{"formula": "heavily doped CdTe (F-43m) with 6.25% substitution of Cd by Na ([Na] = 9.0×10²⁰ cm⁻³)", "case": "non-SOC calculation, ordered array of charge-neutral dopants, undoped r2SCAN+rVV10 cell parameters", "xc": "DFT (r2SCAN)", "remark": "not checked against measurements", "EF depth below EV (undoped host in the RBA, same hole density p) [eV]": 0.198, "Fermi-level DOS of the undoped crystal in the rigid-band approximation (RBA) at the same hole density p [per eV per cm³]": 7.1e+21}
{"formula": "heavily doped BAs (F-43m) with 1.56% substitution of B by Be ([Be] = 5.7×10²⁰ cm⁻³)", "case": "periodic charge-neutral doping, pristine r2SCAN lattice constants, SOC not included", "xc": "TASK on r2SCAN geometries", "remark": "not checked against measurements", "depth of the Fermi level below the VBM [eV]": 0.278, "conduction band edge energy measured from the Fermi level [eV]": 1.810}
{"formula": "heavily doped InSb (F-43m) with 3.12% substitution of Sb by C ([C] = 4.5×10²⁰ cm⁻³)", "case": "non-SOC calculation, ordered array of charge-neutral dopants, undoped r2SCAN+rVV10 cell parameters", "xc": "TASK on r2SCAN geometries", "remark": "not checked against measurements", "depth of the Fermi level below the VBM [eV]": 0.190, "conduction band edge energy measured from the Fermi level [eV]": 0.361}
{"formula": "heavily doped InP (F-43m) with 1.56% substitution of In by Hg ([Hg] = 3.1×10²⁰ cm⁻³)", "case": "non-SOC calculation, ordered array of charge-neutral dopants, undoped r2SCAN+rVV10 cell parameters", "xc": "LAK on r2SCAN geometries", "remark": "not checked against measurements", "EF depth below EV (undoped host in the RBA, same hole density p) [eV]": 0.106, "Fermi-level DOS of the undoped crystal in the rigid-band approximation (RBA) at the same hole density p [per eV per cm³]": 4.4e+21}
{"formula": "bulk BAs (F-43m) in which C substitutes for 6.25% of the As (N_C = 2.3×10²¹ cm⁻³)", "case": "periodic charge-neutral doping, pristine r2SCAN lattice constants, SOC not included", "xc": "HSE06 on r2SCAN geometries", "remark": "not checked against measurements", "depth of the Fermi level below the VBM [eV]": 0.587, "conduction band edge energy measured from the Fermi level [eV]": 2.342}
{"formula": "GaAlAs2 (P-4m2) with Mg on 12.5% of the Al sites (1.4×10²¹ cm⁻³)", "case": "ordered alloy, periodic array of neutral dopants, at the undoped r2SCAN lattice, no spin-orbit coupling", "xc": "DFT (r2SCAN)", "remark": "not checked against measurements", "EF depth below EV (undoped host in the RBA, same hole density p) [eV]": 0.287, "Fermi-level DOS of the undoped crystal in the rigid-band approximation (RBA) at the same hole density p [per eV per cm³]": 7.6e+21}
{"formula": "bulk ZnTe (F-43m) in which As substitutes for 6.25% of the Te (N_As = 1.1×10²¹ cm⁻³)", "case": "non-SOC calculation, ordered array of charge-neutral dopants, undoped r2SCAN+rVV10 cell parameters", "xc": "HSE06 on r2SCAN geometries", "remark": "not checked against measurements", "EF depth below EV (undoped host in the RBA, same hole density p) [eV]": 0.255, "Fermi-level DOS of the undoped crystal in the rigid-band approximation (RBA) at the same hole density p [per eV per cm³]": 6.8e+21}
{"formula": "heavily doped GaSb (F-43m) with 3.12% substitution of Sb by Si ([Si] = 5.5×10²⁰ cm⁻³)", "case": "non-SOC calculation, ordered array of charge-neutral dopants, undoped r2SCAN+rVV10 cell parameters", "xc": "LAK on r2SCAN geometries", "remark": "not checked against measurements", "Fermi energy below the valence band edge for jellium doping of the pure host to the same hole density [eV]": 0.254}
{"formula": "AlP (F-43m) with Cd on 3.12% of the Al sites (7.6×10²⁰ cm⁻³)", "case": "periodic array of neutral dopants, at the undoped r2SCAN lattice, no spin-orbit coupling", "xc": "DFT (r2SCAN)", "remark": "not checked against measurements", "EF depth below EV (undoped host in the RBA, same hole density p) [eV]": 0.129, "Fermi-level DOS of the undoped crystal in the rigid-band approximation (RBA) at the same hole density p [per eV per cm³]": 8.5e+21}
{"formula": "γ-polytype InSe (R3m) where As occupies 2% of the Se sites, dopant density 3.4 × 10²⁰ cm⁻³", "case": "bulk layered, fixed cell of the undoped crystal (r2SCAN+rVV10), periodic neutral dopants, lower-half site (along z) with 3 In nearest neighbors, 3m site, SOC excluded", "xc": "TASK on r2SCAN+rVV10 geometries", "remark": "not checked against measurements; another form is close in energy, and other methods may prefer it", "EF depth below EV (undoped host in the RBA, same hole density p) [eV]": 0.248, "Fermi-level DOS of the undoped crystal in the rigid-band approximation (RBA) at the same hole density p [per eV per cm³]": 2.3e+21}
{"formula": "2H-stacked WSe₂ (P63/mmc) in which phosphorus substitutes for 2.08% of the selenium atoms (impurity density 6.7×10²⁰ cm⁻³)", "case": "bulk layered host at its undoped r2SCAN+rVV10 lattice constants, regularly spaced neutral dopants, without spin-orbit effects", "xc": "r2SCAN on r2SCAN+rVV10 geometries", "remark": "not checked against measurements; the sampled k-points may miss some valleys", "Fermi energy below the valence band edge for jellium doping of the pure host to the same hole density [eV]": 0.293}
{"formula": "InAlP₂ in the P-4m2 structure with 12.5% Zn occupancy of the Al sublattice (1.4×10²¹ cm⁻³)", "case": "non-SOC calculation, ordered alloy host at its undoped r2SCAN lattice constants, periodic neutral impurity array", "xc": "HSE06 on r2SCAN geometries", "remark": "not checked against measurements", "Fermi energy below the valence band edge for jellium doping of the pure host to the same hole density [eV]": 0.317}
{"formula": "2H-stacked MoSe₂ (P63/mmc) in which phosphorus substitutes for 1% of the selenium atoms (impurity density 3.2×10²⁰ cm⁻³)", "case": "bulk layered host at its undoped r2SCAN+rVV10 lattice constants, regularly spaced neutral dopants, without spin-orbit effects", "xc": "LAK on r2SCAN+rVV10 geometries", "remark": "not checked against measurements", "Fermi energy below the valence band edge for jellium doping of the pure host to the same hole density [eV]": 0.182}
{"formula": "bulk ZnTe (F-43m) in which P substitutes for 6.25% of the Te (N_P = 1.1×10²¹ cm⁻³)", "case": "non-SOC calculation, ordered array of charge-neutral dopants, undoped r2SCAN+rVV10 cell parameters", "xc": "DFT (r2SCAN)", "remark": "not checked against measurements", "depth of the Fermi level below the VBM [eV]": 0.239, "conduction band edge energy measured from the Fermi level [eV]": 2.046}
{"formula": "bulk InAs (F-43m) in which Ca substitutes for 6.25% of the In (N_Ca = 1.1×10²¹ cm⁻³)", "case": "non-SOC calculation, ordered array of charge-neutral dopants, undoped r2SCAN+rVV10 cell parameters", "xc": "LAK on r2SCAN geometries", "remark": "not checked against measurements", "EF depth below EV (undoped host in the RBA, same hole density p) [eV]": 0.273, "Fermi-level DOS of the undoped crystal in the rigid-band approximation (RBA) at the same hole density p [per eV per cm³]": 6.5e+21}
{"formula": "heavily doped GaP (F-43m) with 3.12% substitution of Ga by Cd ([Cd] = 7.7×10²⁰ cm⁻³)", "case": "periodic charge-neutral doping, pristine r2SCAN lattice constants, SOC not included", "xc": "HSE06 on r2SCAN geometries", "remark": "not checked against measurements", "depth of the Fermi level below the VBM [eV]": 0.204, "conduction band edge energy measured from the Fermi level [eV]": 2.380}